Calculated properties

an isolated pair of neutral Ni and Ga atoms, lowest electronic state found, positive if the Ga end is positive
functional: scalar-relativistic r2SCAN
dipole moment function μ(R) at R = 1.2 Å: 0.80 D
dipole moment function μ(R) at R = 1.3 Å: 0.65 D
dipole moment function μ(R) at R = 1.4 Å: 0.45 D
dipole moment function μ(R) at R = 1.5 Å: 0.24 D
dipole moment function μ(R) at R = 1.6 Å: 0.03 D
dipole moment function μ(R) at R = 1.8 Å: -0.33 D

gaseous MoCl2(CO)3, name: tricarbonyldichloromolybdenum
functional: ωB97M-V without VV10//ωB97X-D3(BJ)
remark: a ground state's spin is unsure
permanent dipole moment (PDM): 1.71 D

gaseous AlH3(PH3)
functional: PBE0-D3(BJ)
dipole moment of the molecule, μ: 4.09 D
ε_HOMO: -7.83 eV
computed ε_LUMO − ε_HOMO: 7.13 eV
zero-point vibrational correction: 121.4 kJ mol⁻¹
standard molar entropy at 298 K: 295 J/(mol K)
ω of the strongest IR band (harmonic): 695 cm-1

gaseous [InCl3]2
functional: PBE0-D3(BJ)
dipole moment of the molecule, μ: 0.00 D
ε_HOMO: -9.51 eV
computed ε_LUMO − ε_HOMO: 6.50 eV
zero-point vibrational correction: 19.7 kJ mol⁻¹
standard molar entropy at 298 K: 506 J/(mol K)
ω of the strongest IR band (harmonic): 255 cm-1

gaseous Mo(NtBu)H, name: (tert-butylimido)hydridomolybdenum
functional: ωB97M-V without VV10//ωB97X-D3(BJ)
permanent dipole moment (PDM): 1.29 D

gaseous Co(C14H24N2)(C5H5) (C14H24N2 has SMILES C(C=NC1CCCCC1)=NC1CCCCC1), from the crystal with space group P-1, 2 formula units per primitive cell
functional: rev-vdW-DF2
magnitude of the molecular dipole: 0.87 D
lowest ω_harm: 13 cm-1
average Co-N bond distance: 1.855 angstrom
average Co-C bond distance: 2.055 angstrom

isolated neutral Te–Pb atom pair, lowest electronic state found, positive when Pb carries the partial positive charge
functional: scalar-relativistic r2SCAN
dipole moment function μ(R) at R = 0.9 Å: -0.39 D
dipole moment function μ(R) at R = 1 Å: -0.92 D
dipole moment function μ(R) at R = 1.1 Å: -1.19 D
dipole moment function μ(R) at R = 1.2 Å: -1.20 D
dipole moment function μ(R) at R = 1.3 Å: -1.10 D
dipole moment function μ(R) at R = 1.4 Å: -0.98 D

gaseous RhOCl(PF3)
functional: ωB97X-D3(BJ)
electric dipole magnitude: 1.71 D

gaseous triplet CuHCl2
functional: ωB97X-D3(BJ)
remark: a species has a lower, rearranged form; a species is a high-lying triplet, not what would really form
electric dipole magnitude: 1.50 D

gaseous TeO, name: tellurium monoxide
functional: ωB97M-V without VV10//ωB97X-D3(BJ)
permanent dipole moment (PDM): 3.12 D

gaseous Mo(OC6H5)Cl4
functional: ωB97X-D3(BJ)
electric dipole magnitude: 5.28 D

gaseous Si(OH)(OSiH3)2(OC(O)(CH3))
functional: ωB97X-D3(BJ)
electric dipole magnitude: 2.15 D

gaseous Al(SiCl3)F2
functional: ωB97X-D3(BJ)
electric dipole magnitude: 0.38 D

an isolated pair of neutral Ge and In atoms, lowest electronic state found, positive if the In end is positive
functional: scalar-relativistic r2SCAN
dipole moment function μ(R) at R = 2.4 Å: 1.19 D

gaseous ZnC7H13NO2, the monomer of Zn4(C6H10NO2)4(Me)4 (C6H10NO2 has SMILES O=C([O-])N1CCCCC1), from the crystal with space group P42/n, 2 formula units per primitive cell
functional: rev-vdW-DF2
magnitude of the molecular dipole: 2.61 D

gaseous Rh(cod)(C5H6B) (C5H6B has SMILES B1C=CC=C[CH-]1), from the crystal with space group P21/c, 4 formula units per primitive cell, an ordered model of a disordered crystal
functional: rev-vdW-DF2
remark: the crystal's bond lengths may be wrong, to judge by measurements
magnitude of the molecular dipole: 2.88 D
average Rh-B bond distance: 2.364 angstrom
average Rh-C bond distance: 2.228 angstrom

an isolated pair of neutral He and Sn atoms, lowest electronic state found, positive if the Sn end is positive
functional: scalar-relativistic r2SCAN
dipole moment function μ(R) at R = 2.4 Å: -0.37 D
dipole moment function μ(R) at R = 2.6 Å: -0.25 D

gaseous [AlMe2(OAc)]2
functional: PBE0-D3(BJ)
dipole moment of the molecule, μ: 1.71 D
ε_HOMO: -7.03 eV
computed ε_LUMO − ε_HOMO: 6.20 eV
zero-point vibrational correction: 652.8 kJ mol⁻¹
standard molar entropy at 298 K: 644 J/(mol K)
ω of the strongest IR band (harmonic): 1700 cm-1

an isolated pair of neutral Si and Kr atoms, lowest electronic state found, positive if the Kr end is positive
functional: scalar-relativistic r2SCAN
dipole moment function μ(R) at R = 1.8 Å: 4.39 D
dipole moment function μ(R) at R = 2 Å: 3.90 D
dipole moment function μ(R) at R = 2.2 Å: 3.30 D
dipole moment function μ(R) at R = 2.4 Å: 2.69 D
dipole moment function μ(R) at R = 2.6 Å: 2.12 D
dipole moment function μ(R) at R = 2.8 Å: 1.61 D

gaseous SiCl3(iPr-amd), iPr-amd: N,N'-diisopropylacetamidinato
functional: PBE0-D3(BJ)
dipole moment of the molecule, μ: 7.10 D
ε_HOMO: -7.04 eV
computed ε_LUMO − ε_HOMO: 6.22 eV
zero-point vibrational correction: 662.0 kJ mol⁻¹
standard molar entropy at 298 K: 569 J/(mol K)
ω of the strongest IR band (harmonic): 1534 cm-1

gaseous Si(CH2tBu)(OMe)3, name: trimethoxy(neopentyl)silane
functional: ωB97M-V without VV10//ωB97X-D3(BJ)
permanent dipole moment (PDM): 1.07 D

isolated neutral Hf–Ir atom pair, lowest electronic state found, positive when Ir carries the partial positive charge
functional: scalar-relativistic r2SCAN
dipole moment function μ(R) at R = 0.45 Å: -1.51 D
dipole moment function μ(R) at R = 0.5 Å: -1.82 D
dipole moment function μ(R) at R = 0.6 Å: -2.04 D
dipole moment function μ(R) at R = 0.7 Å: -5.28 D
dipole moment function μ(R) at R = 0.8 Å: -4.09 D
dipole moment function μ(R) at R = 0.9 Å: -3.71 D

gaseous TiBr, name: titanium monobromide
functional: ωB97M-V without VV10//ωB97X-D3(BJ)
permanent dipole moment (PDM): 4.56 D

isolated neutral F–Ti atom pair, lowest electronic state found, positive when Ti carries the partial positive charge
functional: scalar-relativistic r2SCAN
dipole moment function μ(R) at R = 0.9 Å: -2.76 D
dipole moment function μ(R) at R = 1 Å: -2.41 D
dipole moment function μ(R) at R = 1.1 Å: -2.64 D
dipole moment function μ(R) at R = 1.2 Å: -1.96 D
dipole moment function μ(R) at R = 1.3 Å: -1.24 D
dipole moment function μ(R) at R = 1.4 Å: 0.69 D